1. AlMg3 (Pm-3m, no. 221): DFT (LDA) mean atomic volume 20.0 Å³ per atom
2. SrKAs (F-43m, no. 216): DFT-PBEsol electron effective mass 0.19 m₀
3. GaIn4NAs4 (I-4, no. 82): r²SCANh calculated VBM–CBM gap 0.51 eV
4. SrRb2O2 (P-3m1, no. 164): DFT-r2SCAN second-order elastic constant C33 3.42 GPa, second-order elastic constant C44 0.79 GPa, Poisson's ratio (Voigt–Reuss–Hill average) 0.237